First-principles data

Calculations on TaV4Mo5 in P4/mmm with r2SCAN+SOC (remark: doubtful: it includes the strain energy of another functional's geometry) yield a formation energy of -0.13 eV per atom.

Calculations on the (110) face of CoCrO4 (cobaltous chromate) in Cmcm, orthorhombic (4.5 Å slab) with HSE06 yield a net magnetic moment of 0.50 μB per atom.

Calculations on Ge2Ni2Si2TiV in Fmmm, orthorhombic with AM05 (remark: doubtful: it includes the strain energy of another functional's geometry) yield a formation energy of -0.41 eV per atom.

Calculations on Bi substituting for Mo in BaMoO3 in P63/mmc (1 in 8) with r2SCAN+SOC yield a density of states within about 0.4 eV of the Fermi level of 0.358 states/eV per atom.

Calculations on HfS4Se4Ti2Zr in C2/m, monoclinic with BEEF-vdW (remark: doubtful: it includes the strain energy of another functional's geometry) yield an energy of mixing from HfTiS2Se2 and ZrTiS2Se2 in the P-3m1 structure of 0.257 meV/atom.

With HSE06, we obtain for the (11-20) surface of CaNiO3 in R-3c (10.6 Å film) an ionization potential of 7.45 eV.

With r2SCAN+SOC, we obtain for a Br dopant on a Te site (BrTe) in NaCl-type gallium monotelluride (site fraction 1/27) (remark: doubtful) a density of states within about 0.4 eV of the Fermi level of 0.454 states/eV per atom.

With PBEsol, we obtain for AgPd2Sn8 in C2/m, monoclinic a formation energy of -0.18 eV per atom.

Calculations on a Ta dopant on a vanadium site (Ta_V) in alpha-O4TeV (site fraction 1/8) with r²SCAN yield a computed gap between filled and empty levels of 0.428 eV.

Calculations on the (001) face of Al5S8 in F-43m, cubic (9.8 Å slab) with r²SCAN yield a mean distance to the nearest neighbour of 2.304 Å, a distance between the film's outermost nuclei of 7.782 Å and a shortest distance between two atoms of 2.233 Å.

With MACE-MPA-0 (machine-learned potential), we obtain for Zr2NiAu3Al2 in P3m1 a bulk modulus of 140 GPa.

With r²SCAN, we obtain for Bi2La6Zn in P-62m, hexagonal a lattice constant a of 8.726 Å, a lattice constant c of 4.531 Å, a density of 7.317 g/cm³, a mean distance to the nearest neighbour of 3.262 Å and a shortest distance between two atoms of 3.053 Å.

With r²SCAN, we obtain for the (10-10) face of Cr3Ge2V3 in R32, rhombohedral (7.5 Å slab) a surface energy of 2.75 J/m².

With r2SCAN+rVV10, we obtain for a freestanding sheet of Pt2Se8SnV in C2/m, monoclinic (1-layer) (remark: doubtful: it includes the strain energy of another functional's geometry) a formation energy of -0.39 eV per atom.

Calculations on neutral F at an interstitial site (F_i) in HIOPb in C2/m, monoclinic (32-atom cell, μi = μi(pure element)) with HSE06 (remark: doubtful: it includes the strain energy of another functional's geometry) yield a formation energy of -0.79 eV.

With HSEsol, we obtain for Hf2O8TiZr in Pm, monoclinic a computed widest gap near the Fermi level of 3.802 eV and a computed gap between filled and empty levels of 3.802 eV.